r²SCAN+D3(BJ)-ATM run on BaHfAs2O8 (space group C2/m) (remark: without LO-TO splitting) finished: top zone-centre optical mode = 961 cm-1
PBEsol run on CrNb4 (space group No. 87) finished: lowest optical phonon frequency at Γ (imaginary shown as negative) = 155.3 cm-1
r²SCAN+D3(BJ)-ATM run on TiO2(B), +1.5% shear strain between [001] and [010] finished: calculated energy band gap = 3.2 eV [lab value: TiO2 (TiO2 (B), C2/m): band gap = 3.0 eV (n-type)]
HSE06 run on ZrSnO4 (space group Cmmm), at 2 GPa finished: lowest optical phonon frequency at Γ (imaginary shown as negative) = 126.0 cm-1